Calculated properties

PET-MAD-S 1.6 (machine-learned potential) predicts that Lu2ScF9 [R-3] has a bulk modulus of 91 GPa. r²SCAN predicts that GaAl₂Cu₃S₆ [No. 12] has a volume per atom of 18.8 Å3/atom.